{"compound": "low-cristobalite SiO2(101) surface with 4.9 Cl per 100 Å²", "system": "etch step (*O)3SiCl + HF(g) + H2O(g) → (*O)2SiClF + *OH + H2O(g) (HF breaking the Si-O back bond, with H2O as the proton's relay), 1.63 nm² surface cell", "method": "HSE06-D3(BJ)//r²SCAN+rVV10", "remark": "not checked against measurements; a better way to the gas may need less; the product is barely a minimum", "desorption energy of the gas-phase product [eV]": 0.33}